PBEsol run on Nd2O2(SO4) [No. 15] finished: energy to promote an f electron to empty band states (Hubbard-I limit) = 6.9 eV